First-principles data

[r2SCAN meta-GGA] SrAl2Sn2 [I4/mmm]: states at the Fermi level = 0.33 per eV per atom
[r2SCAN meta-GGA] Ca2MgCu4 [I4/mcm]: states at the Fermi level = 0.37 per eV per atom
[r2SCAN meta-GGA] Sn₃FeV₁₂ [No. 47]: states at the Fermi level = 1.02 per eV per atom
[r2SCAN meta-GGA] ScY₂P₂ [No. 127]: states at the Fermi level = 0.77 per eV per atom
[r2SCAN meta-GGA] Pt₄Lu₃ [No. 148]: states at the Fermi level = 0.33 per eV per atom
[r2SCAN meta-GGA] Ca2Pd6P [C2/m]: states at the Fermi level = 0.35 per eV per atom
[r2SCAN meta-GGA] Al₂ZnNb [No. 119]: states at the Fermi level = 0.35 per eV per atom
[r2SCAN meta-GGA] BiPd₅Sb [No. 123]: states at the Fermi level = 0.69 per eV per atom
[r2SCAN meta-GGA] InMnY₄ [No. 12]: states at the Fermi level = 0.72 per eV per atom
[r2SCAN meta-GGA] HfRh4Zn2Ga [P4/mmm]: states at the Fermi level = 0.20 per eV per atom
[r2SCAN meta-GGA] CuRhCaSr [No. 38]: states at the Fermi level = 0.36 per eV per atom
[r2SCAN meta-GGA] La2IrPdGe4 [Amm2]: states at the Fermi level = 0.48 per eV per atom